Simulation summary

RPA@r2SCAN run on hexagonal ordered Ta0.5Nb0.5Ir3 (P-6m2) finished: formation enthalpy = -0.71 eV/atom